Simulation summary

Within detailed balance with unit sticking on r2SCAN+rVV10//rev-vdW-DF2, CH3CCH adsorbed on the Al/Ru-terminated RuAl(110) surface (remark: the same calculation in rev-vdW-DF2 missed its lab check on binding energies; the slab's lower magnetic state isn't used) is found to have a lg(k_des/s⁻¹) at T = 200 °C of -17.5, a lg(k_des/s⁻¹) at T = 300 °C of -11.4 and a lg(k_des/s⁻¹) at T = 400 °C of -7.1.

Within detailed balance with unit sticking on optB88-vdW//rev-vdW-DF2, Cu(dmap)2 adsorbed on Al/Cu-terminated η2-CuAl(001) (axes b < c < a) (dmap: 1-dimethylamino-2-propoxide) (remark: the same calculation in rev-vdW-DF2 missed its lab check on binding energies) is found to have a lg(k_des/s⁻¹) at T = 200 °C of -35.7, a lg(k_des/s⁻¹) at T = 300 °C of -26.1 and a lg(k_des/s⁻¹) at T = 400 °C of -19.4.

atomic F adsorbed on Ir(100) was studied in detailed balance with unit sticking on RPBE//rev-vdW-DF2 (remark: the same calculation in rev-vdW-DF2 missed its lab check on binding energies), where its lg(k_des/s⁻¹) at T = 200 °C equals -20.7, its lg(k_des/s⁻¹) at T = 300 °C equals -14.6 and its lg(k_des/s⁻¹) at T = 400 °C equals -10.3.

Within detailed balance with unit sticking on optB88-vdW//rev-vdW-DF2, AlFI2 on the Al-terminated (10-11) surface of Ni2Al3 (remark: the same calculation in rev-vdW-DF2 missed its lab check on binding energies) is found to have a lg(k_des/s⁻¹) at T = 200 °C of -12.6, a lg(k_des/s⁻¹) at T = 300 °C of -7.5 and a lg(k_des/s⁻¹) at T = 400 °C of -3.9.

Within detailed balance with unit sticking on rev-vdW-DF2, MeCpH adsorbed on Rh(100) (MeCpH: 1-methylcyclopentadiene) (remark: this method missed its lab check on binding energies) is found to have a lg(k_des/s⁻¹) at T = 200 °C of -9.7, a lg(k_des/s⁻¹) at T = 300 °C of -4.8 and a lg(k_des/s⁻¹) at T = 400 °C of -1.4.

Within detailed balance with unit sticking on optB88-vdW//rev-vdW-DF2, Al(CH3)2Cp adsorbed on Al-terminated D023-ZrAl3(110) (remark: the same calculation in rev-vdW-DF2 missed its lab check on binding energies; some starts fell apart, so it may be short-lived) is found to have a lg(k_des/s⁻¹) at T = 200 °C of 4.9, a lg(k_des/s⁻¹) at T = 300 °C of 7.3 and a lg(k_des/s⁻¹) at T = 400 °C of 9.0.

Within detailed balance with unit sticking on RPBE//rev-vdW-DF2, MoBr4 adsorbed on Si-terminated Mo5Si3(110) (remark: the same calculation in rev-vdW-DF2 missed its lab check on binding energies; some starts fell apart, so it may be short-lived) is found to have a lg(k_des/s⁻¹) at T = 200 °C of 3.8, a lg(k_des/s⁻¹) at T = 300 °C of 6.2 and a lg(k_des/s⁻¹) at T = 400 °C of 7.9.

cyclo[CH2CH2CH2CH2CH2CH2CHCH] on Al/Cu-terminated (101)-oriented theta-CuAl2 was studied in detailed balance with unit sticking on optB88-vdW//rev-vdW-DF2 (remark: the same calculation in rev-vdW-DF2 missed its lab check on binding energies), where its lg(k_des/s⁻¹) at T = 200 °C equals 9.3, its lg(k_des/s⁻¹) at T = 300 °C equals 10.6 and its lg(k_des/s⁻¹) at T = 400 °C equals 11.4.

O2 adsorbed on Al-terminated NiAl(100) was studied in detailed balance with unit sticking on RPBE//rev-vdW-DF2 (remark: the same calculation in rev-vdW-DF2 missed its lab check on binding energies; some starts fell apart, so it may be short-lived), where its lg(k_des/s⁻¹) at T = 200 °C equals -18.3, its lg(k_des/s⁻¹) at T = 300 °C equals -12.3 and its lg(k_des/s⁻¹) at T = 400 °C equals -8.2.